DFT results

1. rutile TiO2 (P42/mnm), neutral Li interstitial, 24-atom cell: PBEsol max. displacement of host atoms 0.210 Å
2. SnSi₂Ge₃ (P3m1), neutral O at an interstitial site, 24-atom cell: r2SCAN max. displacement of host atoms 0.441 Å
3. ZnCd₂SSe₂ (Cm), neutral S self-interstitial, 30-atom cell: PBE max. displacement of host atoms 1.074 Å
4. Na₄HgP₂ (R3̄m), neutral P self-interstitial, 28-atom cell: r2SCAN max. displacement of host atoms 2.393 Å
5. YB6 (Pm-3m), neutral N interstitial, 28-atom cell: r2SCAN max. displacement of host atoms 0.440 Å
6. ordered W₀.₅Mo₀.₅ (Cmme), neutral N at an interstitial site, under -1.6% of biaxial strain in the (001) plane ({110} on the underlying cubic axes), 36-atom cell: PBEsol max. displacement of host atoms 0.364 Å
7. Ge2Si7C3 (Cm), neutral Si vacancy (site 7 of 7), 36-atom cell: r2SCAN max. displacement of host atoms 0.355 Å
8. ordered Zn₂Ge₀.₅Si₀.₅O₄ (I4̄), neutral O-site vacancy (next to 1 Si), 28-atom cell: PBEsol max. displacement of host atoms 0.352 Å
9. Rb₃CuO₂ (P2₁/c), neutral H at an interstitial site, 24-atom cell: r2SCAN max. displacement of host atoms 0.413 Å
10. Ru₂CoCuAl₈ (P4/mmm), neutral N at an interstitial site, 24-atom cell: PBE max. displacement of host atoms 0.237 Å
11. SrAl4O7 (C2/c), neutral Sr interstitial, 24-atom cell: PBEsol max. displacement of host atoms 1.544 Å
12. iron (I4/mmm), neutral O at an interstitial site, 32-atom cell: PBE max. displacement of host atoms 0.153 Å
13. KCaCO3F (P-6m2), neutral Ca interstitial, 28-atom cell: PBE max. displacement of host atoms 2.821 Å
14. manganese telluride (P3̄m1), neutral Mn self-interstitial, 36-atom cell: PBEsol max. displacement of host atoms 0.166 Å
15. ordered Sn₀.₂₅Ge₀.₇₅ (P3m1), neutral H at an interstitial site, 36-atom cell: r2SCAN max. displacement of host atoms 0.450 Å
16. HgZnSeTe (P3m1), neutral Hg interstitial, 36-atom cell: r2SCAN max. displacement of host atoms 0.222 Å
17. chalcopyrite copper indium diselenide (I4̄2d), neutral Cu self-interstitial, 32-atom cell: PBE max. displacement of host atoms 0.235 Å
18. nickel, neutral H at an interstitial site, 27-atom cell: LDA max. displacement of host atoms 0.035 Å
19. Li₂Sr₂Mg₂O₅ (P3̄m1), neutral O self-interstitial, 33-atom cell: PBE max. displacement of host atoms 0.680 Å
20. bixbyite In2O3 (Ia-3), neutral H interstitial, 40-atom cell: PBE max. displacement of host atoms 0.373 Å
21. B₂Al₃P₄As (R3m), neutral P-site vacancy (site 3 of 4), 40-atom cell: r2SCAN max. displacement of host atoms 0.291 Å
22. PtPd₃Ge₄ (Pm), neutral H at an interstitial site, 32-atom cell: PBE max. displacement of host atoms 0.184 Å
23. HfO2 (P42/nmc), neutral Hf interstitial, 24-atom cell: r2SCAN max. displacement of host atoms 0.282 Å
24. titanium nitride, neutral N self-interstitial, 32-atom cell: r2SCAN max. displacement of host atoms 0.648 Å
25. Al₃P₂As (Imm2), neutral Li at an interstitial site, 30-atom cell: r2SCAN max. displacement of host atoms 0.071 Å
26. monoclinic barium bismuthate (C2/m), neutral C at an interstitial site, 30-atom cell: PBE max. displacement of host atoms 1.052 Å
27. ThCr2Si2-type LaCo₂P₂, neutral La-site vacancy, 25-atom cell: PBEsol max. displacement of host atoms 0.127 Å
28. TaAsO₅ (Pnma), neutral O-site vacancy (site 1 of 4), 28-atom cell: PBE max. displacement of host atoms 0.286 Å
29. ordered AlAs₀.₇₅Sb₀.₂₅ (Cm), neutral Sb self-interstitial, under +1.2% of biaxial strain in the (10-10) plane (on the ordered crystal's own axes), 32-atom cell: PBEsol max. displacement of host atoms 1.489 Å
30. ordered Sn₀.₂Si₀.₈C (R3m), neutral C self-interstitial, 30-atom cell: PBE max. displacement of host atoms 0.741 Å
31. ordered AlSe₀.₇₅S₀.₂₅ (P3m1), neutral Al self-interstitial, 32-atom cell: PBE+D3(BJ) max. displacement of host atoms 1.525 Å
32. IGZO (R3m), neutral Li at an interstitial site, 28-atom cell: PBEsol max. displacement of host atoms 0.112 Å